DFT results

F⁻-assisted hydrolysis of the Si–O bond in Si(OH)F₂-OSiH₃ (SiO₂ cluster model) in aqueous solution, 3 additional explicit water molecules, 1 M etchant, associative mechanism
functional: r2SCAN-D4/SMD//B3LYP-D4
remark: this method missed its lab check
Gibbs energy of the reactant complex relative to the separated reactants (25 °C): 2.8 kJ/mol
Gibbs energy of the first transition state relative to the separated reactants (Si-O forms and H transfer, 25 °C): 34.0 kJ/mol
Gibbs energy of the intermediate relative to the separated reactants (adduct, 25 °C): -1.4 kJ/mol
Gibbs energy of the second transition state relative to the separated reactants (Si-O breaks and H transfer, 25 °C): 25.3 kJ/mol
Gibbs energy of the product complex relative to the separated reactants (25 °C): -5.5 kJ/mol

reaction 2 Rh(acac)(CO)2(g) + 5 Al(CH3)3(g) → Rh2Al5(s) + 2 CH3CCC(CH3)O(g) + 13/2 C2H2(g) + 6 CO(g) + 17 H2(g), acac: acetylacetonate
functional: rev-vdW-DF2
remark: this method missed its lab check, putting depositions too far uphill
electronic reaction energy: 26.09 eV
reaction free energy with each gas at 1 bar (200 °C): 8.02 eV
reaction free energy with each gas at 1 bar (300 °C): 5.01 eV
reaction free energy with each gas at 1 bar (400 °C): 1.97 eV

amorphous InGaZnO4, O atom (bonded to 2 In and 1 Ga; 3.97 Å from the defect) at an O vacancy (charge 0; the missing O was bonded to 3 In and 1 Ga; nearest metals In at 1.9 Å, In at 2.0 Å, In at 2.5 Å, Ga at 2.5 Å and Ga at 2.9 Å)
functional: HSE06 on r2SCAN geometries
remark: such values missed their lab check; a learned potential made the glass
quadrupole coupling C_Q of ¹⁷O: 5.38 MHz

isolated neutral B–Mn diatomic system, lowest electronic state found, relative to the separated-atom limit
functional: scalar-relativistic CCSD(T)
remark: not checked against measurements; less sure, as one determinant describes the pair poorly
interaction energy (0.9 Å apart): 31.00 eV
interaction energy (1.5 Å apart): 0.666 eV

Ru_4/W₂N(001), tetragonal β-Mo₂N prototype, unterminated, lowest-energy flat-lying configuration
functional: DFT (PBEsol)
remark: the surface is metastable, as it has a lower form
shortest Ru-Ru distance within the cluster: 2.64 Å
shortest distance to a surface N atom: 1.89 Å
net Bader charge on the cluster: -1.72 e
net Hirshfeld spin moment on the cluster: 0.0 μB
adhesion energy against the free cluster frozen in this shape (positive if bound): 19.89 eV

reactant-complex minimum on the gas-phase potential energy surface for the oxidative addition PtCl₂(CO) + HCl → PtHCl₃(CO), singlet state
functional: PBE0-D3(BJ)//ωB97X-D3(BJ)
remark: not checked against measurements
enthalpy at 298 K relative to the separated reactants: -84.3 kJ/mol

HF attack on SiCl(OH)₂-Cl with Si–Cl cleavage in water, 3 additional explicit water molecules, 1 M etchant, associative mechanism
functional: PBE0-D3(BJ)/SMD//B3LYP-D4
remark: this method missed its lab check
Gibbs energy of the reactant complex relative to the separated reactants (25 °C): 11.2 kJ/mol
Gibbs energy of the first transition state relative to the separated reactants (Si-F forms and 2 H transfers, 25 °C): 47.0 kJ/mol
Gibbs energy of the intermediate relative to the separated reactants (adduct, 25 °C): -1.2 kJ/mol
Gibbs energy of the second transition state relative to the separated reactants (Si-Cl breaks, 25 °C): 1.6 kJ/mol
Gibbs energy of the product complex relative to the separated reactants (25 °C): -37.4 kJ/mol

amorphous In-Zn-O with In:Zn = 1:2, O atom (neighbours Zn at 1.93 Å (which has 4 O), Zn at 2.00 Å (4 O), Zn at 2.17 Å (4 O), In at 2.23 Å (4 O); 2.59 Å from the defect) at interstitial H (charge -1; as H on metal; nearest metals Zn at 1.6 Å, In at 1.9 Å, Zn at 2.7 Å, Zn at 2.8 Å and Zn at 2.8 Å)
functional: r2SCAN ΔSCF
remark: not checked against measurements; a learned potential made the glass; the structure isn't a minimum in HSE06; usually not the lowest form at this charge; without the cell's charged background, about 0.2 eV higher per unit of positive charge
core-level O 1s binding-energy shift (relative to its element's mean in the defect-free film): 0.23 eV

Hf₂PbC MAX phase
functional: PBEsol + Boltzmann transport
remark: the same calculation in r2SCAN missed its lab check
electron mean free path at 295 K, as ρλ over the phonon-limited resistivity (along a): 8.71 nm
electron mean free path at 295 K, as ρλ over the phonon-limited resistivity (along c): 8.03 nm
current-weighted electron mean free path at 295 K (along a): 9.31 nm
current-weighted electron mean free path at 295 K (along c): 8.71 nm

pristine W(110), reaction [C2H5S]* + HfCl4 → Cl* + [C2H5S]HfCl3* at a full inhibitor layer of diethyl sulfide (bound by Et2S → C2H5S* + C2H5*; 2.7 per nm²), A = 1.48 nm² per cell
functional: r2SCAN+rVV10
remark: an unconfirmed saddle
Bader charge of the reacting W atom at the transition state: 0.16 e
Bader charge of the reacting S atom at the transition state: -0.68 e
Bader charge of the reacting Hf atom at the transition state: 2.13 e
Bader charge of the reacting Cl atom at the transition state: -0.66 e

[HfCl₆]²⁻ dissolved in water, octahedral, spin multiplicity 1
functional: ωB97M-V/SMD//B3LYP-D4 with 12 explicit outer waters
total intrinsic atomic orbital charge on the outer waters: -0.29 e

amorphous InGaZnO_x (In/Ga/Zn molar ratio 2/2/1), Ga atom (bonded to 4 O; 2.97 Å from the defect) at interstitial H (charge +1; as a hydroxyl; nearest metals Zn at 2.4 Å, Zn at 2.6 Å, In at 2.7 Å, In at 2.7 Å and In at 2.8 Å)
functional: LAK on r2SCAN geometries
remark: such values missed their lab check; a learned potential made the glass
quadrupole coupling C_Q of ⁷¹Ga: 13.8 MHz

e + PtCl → Pt+ + Cl- + e (ion-pair production, gas phase)
functional: r2SCAN-D4//ωB97X-D3(BJ)
remark: not checked against measurements
thermochemical threshold energy at 0 K: 9.01 eV

diamond (C), interstitial Zn atom, charge state +2, free-carrier scattering neglected
functional: HSE06 (partly with r2SCAN force constants) + T-matrix and Boltzmann transport
remark: the same calculation in r2SCAN missed its lab check on dopants that give free carriers; may not be converged in the phonon mesh; from a small supercell, whose images affect the defect strongly
lattice thermal conductivity at 300 K (1e17 defects/cm³): 2570 W/(m K)
lattice thermal conductivity at 300 K (1e18 defects/cm³): 2300 W/(m K)
lattice thermal conductivity at 300 K (1e19 defects/cm³): 1330 W/(m K)
lattice thermal conductivity at 300 K (1e20 defects/cm³): 366 W/(m K)

aqueous oxidation of the Ge-Si bond of GeH2(SiH3)-SiH3 (a cluster model of SiGe) by peracetic acid with HF, extra explicit H2O: 3, etchant: 1 M and preassociated, oxidation: single-step
functional: r2SCAN-D4/SMD//B3LYP-D4
remark: this method missed its lab check; the change with temperature is unreliable; ωB97M-V's barriers for Ge and SiGe are far above those from measured etch rates
log10 of the Eyring rate per bond in s⁻¹ (80 °C, 1 mol/L of preassociated etchant): 0.9

gaseous SbH2(NHMe)
functional: PBE0-D3(BJ)
shortest Sb-H distance (centre to ligand): 1.713 Å
longest Sb-H distance (centre to ligand): 1.728 Å
Sb-N distance (centre to ligand): 2.027 Å
intrinsic atomic orbital charge on the central Sb: 0.58 e
Bader charge on the central Sb: 1.20 e